Computed values

| compound | case | functional | remark | result |
|---|---|---|---|---|
| a free-standing (111) film of 5 cation layers cut from monoclinic (P21/c) HfO2 | with 3 HCl taken up on each face per 49 Å² cell | r2SCAN+rVV10 | not checked against measurements; sensitive to the arrangement of H; the k-mesh can miss a band edge | EEA from the bulk CB edge on the high-vacuum-level side of the film 3.73 eV; electron affinity E_vac − EC (bulk EC, lower of the two faces' vacuum levels) 3.67 eV |
| unsupported (001) nanosheet comprising 8 cationic layers of orthorhombic Pca21-ZrO2 | polar axis [001], adsorbed species: OH⁻ (positive face) and H⁺ (negative face), 1 each per 27 Å² | r2SCAN+rVV10 | not checked against measurements; sensitive to the arrangement of H; the k-mesh can miss a band edge | bulk-based EA of the positively polarized surface 2.45 eV; χ (bulk CBM, P⁻ surface) 2.32 eV |
| unsupported (111) nanosheet comprising 5 cationic layers of orthorhombic Pca21-Hf0.5Zr0.5O2 | polar c axis, layer-by-layer Hf/Zr ordering, 1 adsorbed H2O per face per 45 Å² surface unit cell | r2SCAN+rVV10 | not checked against measurements; sensitive to the arrangement of H; the k-mesh can miss a band edge | bulk-based EA of the positively polarized surface 1.86 eV; χ (bulk CBM, P⁻ surface) 3.60 eV |
| a free-standing (101) film of 6 cation layers cut from rutile (P42/mnm) TiO2 | 2×1 cell, with 1 H2O taken up on each face per 50 Å² cell | one-shot HSE06 on r2SCAN+rVV10 orbitals and geometries | not checked against measurements; sensitive to the arrangement of H; one-shot gaps come out too wide in this compound; the k-mesh can miss a band edge | bulk-referenced electron affinity (average of the two surfaces) 3.31 eV |